Computed values

4H-SiC in P63mc, interstitial Rh, 4H polytype, charge 0, spin 1/2, about C1 symmetry, nucleus: Si with 3 C at 1.84 to 1.99 Å and 1 Rh at 2.14 Å, 2.66 Å from the atom with the most spin / HSE06 (remark: the isotropic part lacks core polarization) / ²⁹Si A-tensor principal component of least magnitude: -14.9 MHz / intermediate-magnitude principal value of the ²⁹Si hyperfine tensor: -18.6 MHz / largest-magnitude principal component of A(²⁹Si): -31.7 MHz